Simulation summary

When Pt substituting for Pd in PdCu3N [Pm-3m] (1 in 8) is calculated with HSE06, the energy of substitution is 0.65 eV. When the point defect Se_S (next to 1 Hf, 1 Sn and 1 Zr) in HfZrSn2S8 [C2/m, monoclinic] (1 in 16) is calculated with r2SCAN, the energy of substitution is 0.29 eV. We ran r2SCAN+SOC on Pb substituting for Nb (site 2 of 2) in monoclinic Nb6C5 [C2/m] (1 in 18) (remark: doubtful: it includes the strain energy of another functional's geometry) and found that its energy of substitution is 7.02 eV. When the point defect P_S in a sheet of NbS2H (1 in 18) is calculated with PBEsol, the energy of substitution is 2.50 eV.